First-principles data

crystal	space group	case	functional	dopant formation energy at mid-gap [eV]
pyrite-type GeN2	Pa-3, cubic	Ga incorporated on the Ge sublattice	the study of a defect (r2SCAN, against HSE06's band edges)	-0.31
AlIn3P4	P-43m, cubic	Zn incorporated on the In sublattice	the study of a defect (r2SCAN, against HSE06's band edges)	0.18
GaN	-	Zn incorporated on the Ga sublattice	the study of a defect (r2SCAN, against HSE06's band edges, with one trapped carrier's self-interaction removed)	1.53
Sn2Ba3S7	P2_1/c, monoclinic	K incorporated on the Ba sublattice	the study of a defect (r2SCAN+rVV10, against HSE06's band edges, with one trapped carrier's self-interaction removed)	-0.16